DFT results

- ordered Mg0.75Cd0.25O (space group Cmmm), calculated at 300 K: r2SCAN 50% thermal conductivity accumulation frequency 94 cm⁻¹, 90% thermal conductivity accumulation frequency 347 cm⁻¹